First-principles data

## α-quartz SiO<sub>2</sub>(0001) slab at a geminal hydroxyl coverage of 9.7 OH/nm², etch step (*O)SiF3 + HCl(g) + NH3(g) → *OH + NH3(g) + SiClF3(g) (HCl breaking the last Si-O back bond, with NH3 as the proton's relay; once the site has reacted with 1 HF), simulation box with 1.44 nm² in-plane area
HSE06-D3(BJ)//r²SCAN+rVV10 with a CCSD(T) cluster correction results
remark: r2SCAN+rVV10 missed its lab check on barriers; a barrierless path may exist; a higher saddle may lie on the way; the saddle covers only a later part of the step; the saddle covers only part of the step
reverse barrier (from the adsorbed products): 0.55 eV